Calculated properties

amorphous SiO2 film surface with an areal OH density of 4.1/nm², reaction O-[C4H12NSi]* + Ta(NMe2)5 → O-Ta(NMe2)4* + [C4H12NSi]NMe2 (Ta(NMe2)5 = pentakis(dimethylamido)tantalum) at a full inhibitor layer of bis(dimethylamino)dimethylsilane (bound by SiMe2(NMe2)2 + H* → SiC4H12N* + C2H7N; 2.1 per nm²), A = 1.45 nm², P = 10 Pa | transition-state theory on r²SCAN+rVV10 (remark: not checked against measurements; a higher saddle may lie on the way; an unconfirmed saddle; one patch of a glass that a learned potential made; the slab has a lower form; with estimated vibrations) | log10(r_net / s⁻¹) per site at 150 °C, competing reactions neglected: -37.9 | log10(r_net / s⁻¹) per site at 250 °C, competing reactions neglected: -31.8 | log10(r_net / s⁻¹) per site at 350 °C, competing reactions neglected: -27.6